formula	symmetry	case	theory	E_f [eV per atom]
ScTeI7	C2/m, monoclinic	-	r²SCAN+rVV10	-0.7
Hg3Se2	R-3m, rhombohedral	-	r²SCAN+rVV10	-0.1
ScTi3Sb4	P6_3/mmc, hexagonal	-	r²SCAN+rVV10	-0.7
MgScAlS4	Pnma, orthorhombic	spin-restricted	r²SCAN+rVV10	-1.7